Computed values

amorphous Si40C44H60 (SiC:H, [H] = 42 at.%), one triplet O2 molecule, in one cell's bottleneck window, ringed by 9 silicon and 9 carbon atoms, centered 1.55 Å from the nearest atom of the unperturbed matrix, closest approach 1.79 Å between oxygen and hydrogen | rev-vdW-DF2 on r2SCAN+rVV10 geometries (remark: not checked against measurements; the glass is a bond-switching model; the search can miss sites where the gas takes an electron or reacts) | barrier to permeation (highest point of the easiest path through the glass, relative to the free gas) 1.54 eV | barrier to diffusion (highest point of the easiest path through the glass, relative to the lowest site) 1.87 eV
amorphous SiO2, one Xe atom, at one cell's bottleneck, in a ring of 7 Si and 7 O atoms, centred 2.07 Å from the nearest atom of the undisturbed glass, closest contact Xe to O 2.79 Å | PBE0-D3(BJ) on r2SCAN+rVV10 geometries (remark: not checked against measurements; a learned potential made the glass) | barrier to permeation (highest point of the easiest path through the glass, relative to the free gas) 2.66 eV | barrier to diffusion (highest point of the easiest path through the glass, relative to the lowest site) 2.85 eV
organosilicate glass (SiCOH) with 25% of its bridges as Si-CH2-Si (Si32C16O48H32 model), one CO molecule, bottleneck site of one cell, centred 1.32 Å from the nearest atom of the original gas-free glass, encircled by 8 Si, 2 C and 6 O ring atoms, nearest contact oxygen to hydrogen at 2.35 Å | rev-vdW-DF2 on r2SCAN+rVV10 geometries (remark: not checked against measurements; the glass is a bond-switching model; the top is approximate, as no saddle converged) | barrier to permeation (highest point of the easiest path through the glass, relative to the free gas) 0.64 eV | barrier to diffusion (highest point of the easiest path through the glass, relative to the lowest site) 0.92 eV
amorphous organosilicate dielectric (SiCOH) averaging 0.67 methyl groups per silicon atom (simulated as Si27C18O45H54), one HF molecule, diffusion bottleneck in a single cell, its center 2.43 Å from the closest atom of the guest-free glass, closest contact d(H···H) = 2.20 Å | rev-vdW-DF2 on r2SCAN+rVV10 geometries (remark: not checked against measurements; the glass is a bond-switching model; a lower path may be missing) | barrier to permeation (highest point of the easiest path through the glass, relative to the free gas) -0.19 eV | barrier to diffusion (highest point of the easiest path through the glass, relative to the lowest site) 0.33 eV
Si44N62H26 supercell representing amorphous SiN:H with 20 at% H, one Ne atom, in one cell's bottleneck window, ringed by 6 silicon and 6 nitrogen atoms, centered 1.18 Å from the nearest atom of the unperturbed matrix, closest approach 1.85 Å between neon and hydrogen | r2SCAN+rVV10 (remark: not checked against measurements; the glass is a bond-switching model) | barrier to permeation (highest point of the easiest path through the glass, relative to the free gas) 1.86 eV | barrier to diffusion (highest point of the easiest path through the glass, relative to the lowest site) 2.02 eV | zero-point correction to the barrier to permeation 0.04 eV
P-doped silica glass (PSG, atomic P/Si = 1/8, Si32P4O74 supercell), one HF molecule, single-cell bottleneck in a ring containing 7 silicon, 2 phosphorus and 9 oxygen atoms, center-to-nearest-atom distance 2.3 Å in the pristine glass, closest approach 1.70 Å between H and O | r2SCAN on r2SCAN+rVV10 geometries (remark: not checked against measurements; the glass is a bond-switching model) | barrier to permeation (highest point of the easiest path through the glass, relative to the free gas) 0.03 eV | barrier to diffusion (highest point of the easiest path through the glass, relative to the lowest site) 0.62 eV
a-C:H with 36 at.% H (modeled as C96H54), one Ne atom | rev-vdW-DF2 on r2SCAN+rVV10 geometries (remark: not checked against measurements; the glass is a bond-switching model) | barrier to permeation (highest point of the easiest path through the glass, relative to the free gas, median over 5 cells) 0.91 eV | barrier to diffusion (highest point of the easiest path through the glass, relative to the lowest site, median over 5 cells) 0.94 eV
BPSG with an atomic ratio B:P:Si = 3:2:14 (modeled as Si28B6P4O75), one CH4 molecule, one amorphous cell, at the diffusion path's bottleneck, nearest atom 2.88 Å from its center in the gas-free matrix, minimum penetrant–matrix distance H–O 2.45 Å | r2SCAN+rVV10 (remark: not checked against measurements; the glass is a bond-switching model; bonds of the glass change; the gas only turns or shifts at the saddle; counted from a lower form of the glass) | barrier to permeation (highest point of the easiest path through the glass, relative to the free gas) 1.00 eV | barrier to diffusion (highest point of the easiest path through the glass, relative to the lowest site) 1.29 eV | zero-point correction to the barrier to permeation 0.07 eV
amorphous SiO2 containing one OH for every six silicon atoms (simulated as Si36O75H6), one N2 molecule, at the bottleneck of one simulation cell, within a ring of 7 Si and 7 O, centered 2.01 Å from the nearest atom of the unperturbed glass, shortest contact N···O 2.50 Å | PBE0-D3(BJ) on r2SCAN+rVV10 geometries (remark: not checked against measurements; the glass is a bond-switching model) | barrier to permeation (highest point of the easiest path through the glass, relative to the free gas) 1.20 eV | barrier to diffusion (highest point of the easiest path through the glass, relative to the lowest site) 1.42 eV
H-containing amorphous SiOCN (11 at.% H, simulated as Si40O40N18C10H14), one CH4 molecule, at the bottleneck of one cell, ring of 9 Si, 6 N and 3 O atoms, centered 1.74 Å from the nearest atom of the unperturbed glass, shortest contact H–H 1.84 Å | r2SCAN+rVV10 (remark: not checked against measurements; the glass is a bond-switching model) | barrier to permeation (highest point of the easiest path through the glass, relative to the free gas) 1.24 eV | barrier to diffusion (highest point of the easiest path through the glass, relative to the lowest site) 1.62 eV | zero-point correction to the barrier to permeation 0.13 eV
hydrogen-free a-SiOC containing 9 at.% carbon (Si42C10O64 cell), one Ne atom, single-cell bottleneck in a ring containing 14 silicon, 1 carbon and 13 oxygen atoms, center-to-nearest-atom distance 2.97 Å in the pristine glass, closest approach 2.97 Å between Ne and O | PBE0-D3(BJ) on r2SCAN+rVV10 geometries (remark: not checked against measurements; the glass is a bond-switching model; the top is approximate, as no saddle converged) | barrier to permeation (highest point of the easiest path through the glass, relative to the free gas) -0.05 eV | barrier to diffusion (highest point of the easiest path through the glass, relative to the lowest site) 0.02 eV
Si36N22C28H54 model of a-SiCN:H at 39 at% H, one H2 molecule, at the bottleneck of one cell, ring of 12 Si, 5 C and 7 N atoms, centered 1.75 Å from the nearest atom of the unperturbed glass, shortest contact H–H 1.87 Å | rev-vdW-DF2 on r2SCAN+rVV10 geometries (remark: not checked against measurements; the glass is a bond-switching model) | barrier to permeation (highest point of the easiest path through the glass, relative to the free gas) 0.71 eV | barrier to diffusion (highest point of the easiest path through the glass, relative to the lowest site) 0.85 eV